Simulation summary

direct CO dissociation (CO* → C* + O*) on O-covered Mo(110) with 10.7 O adatoms per nm² before reaction, 1.12 nm² of surface per periodic cell by harmonic transition-state theory on optB88-vdW//rev-vdW-DF2 (remark: the same calculation in rev-vdW-DF2 missed its lab check on clean surfaces' barriers; the layer has a lower arrangement that the search missed; the layer rearranges into a higher form than its reference, and a lower one may exist) => log₁₀ of the forward rate constant k_f (s⁻¹) at 200 °C -1.1, log₁₀ of the forward rate constant k_f (s⁻¹) at 300 °C 1.1, log₁₀ of the forward rate constant k_f (s⁻¹) at 400 °C 2.6, log10 k_b (s⁻¹ per site, unit coverages) at 300 °C -8.7
dissociation of adsorbed CH3CNHCH3 into adsorbed CH3CNHCH2 and H on Ru(10-15) by harmonic transition-state theory on rev-vdW-DF2 (remark: this method missed its lab check on barriers) => log₁₀ of the forward rate constant k_f (s⁻¹) at 200 °C 7.3, log₁₀ of the forward rate constant k_f (s⁻¹) at 300 °C 8.2, log₁₀ of the forward rate constant k_f (s⁻¹) at 400 °C 8.8, log10 k_b (s⁻¹ per site, unit coverages) at 300 °C 5.1